- ZrTiSn2Te8 (space group P2/m): r2SCAN+rVV10 DOS near E$_{F}$ (about ±0.4 eV) 0.472 states/eV per atom
- Nb2MoN3 (space group P-6m2), +3% uniaxial strain along [1-100]: LDA DOS near E$_{F}$ (about ±0.4 eV) 0.386 states/eV per atom
- LiNa$_{2}$Se$_{3}$ (space group No. 63), on the lattice of Na2LiS3: PBEsol+D3(BJ) DOS near E$_{F}$ (about ±0.4 eV) 0.257 states/eV per atom
- CuZnTe$_{2}$ (space group No. 123): PBE DOS near E$_{F}$ (about ±0.4 eV) 0.464 states/eV per atom
- TaSi$_{5}$C$_{6}$ (space group No. 156), -2.4% biaxial strain in the (11-20) plane: r2SCAN DOS near E$_{F}$ (about ±0.4 eV) 0.150 states/eV per atom, mean in-plane stress (negative in compression) -13.55 GPa
- WMo2VS8 (space group Pmm2), +3% biaxial strain in the (001) plane: LDA DOS near E$_{F}$ (about ±0.4 eV) 0.248 states/eV per atom
- ZrAlMo4N6 (space group P-3m1): PBE DOS near E$_{F}$ (about ±0.4 eV) 0.381 states/eV per atom
- Ta$_{5}$Ti$_{3}$C$_{4}$ (space group No. 156): PW91 (remark: doubtful: the average over energy may be far from the value at the Fermi level itself, and can even change the other way) DOS near E$_{F}$ (about ±0.4 eV) 0.618 states/eV per atom
- Pt4Ni4GeSi7 (space group Pm): AM05 DOS near E$_{F}$ (about ±0.4 eV) 0.322 states/eV per atom
- NbMo$_{3}$S$_{8}$ (space group No. 187): r2SCAN+D3(BJ) DOS near E$_{F}$ (about ±0.4 eV) 0.194 states/eV per atom
- NiPtCo$_{6}$Fe$_{6}$ (space group No. 99): PBEsol DOS near E$_{F}$ (about ±0.4 eV) 0.910 states/eV per atom, spin polarisation near the Fermi level -61.32 %, highest spin magnetic moment among all atomic sites 2.766 Bohr magnetons
- Ti$_{4}$Zr$_{3}$N$_{7}$ (space group No. 71), -2% biaxial strain in the (100) plane: PBE DOS near E$_{F}$ (about ±0.4 eV) 0.384 states/eV per atom, strain energy E$_{s}$ 15.38 meV atom⁻¹, mean in-plane stress (negative in compression) -11.62 GPa
- W$_{3}$NbS$_{8}$ (space group No. 187), -3% biaxial strain in the (0001) plane: LDA DOS near E$_{F}$ (about ±0.4 eV) 0.198 states/eV per atom, strain energy E$_{s}$ 31.67 meV atom⁻¹, mean in-plane stress (negative in compression) -10.33 GPa
- Fe (space group No. 229), spins alternating (110) planes: LDA (remark: doubtful: the cells may differ in a second way, such as a distortion that only some of them made, so their differences needn't come from the stated change) DOS near E$_{F}$ (about ±0.4 eV) 1.589 states/eV per atom, highest spin magnetic moment among all atomic sites 0.000 Bohr magnetons, E − E$_{FM}$ (reference started ferromagnetic) -100.2 meV per Fe atom [experiment: Fe (Im-3m): ordered moment = 2.2 μB (for Fe, polarized neutron diffraction)]
- E-phase NiTiSi: PW91 DOS near E$_{F}$ (about ±0.4 eV) 0.531 states/eV per atom
- RhVHf$_{2}$ (space group No. 141): PBEsol DOS near E$_{F}$ (about ±0.4 eV) 1.033 states/eV per atom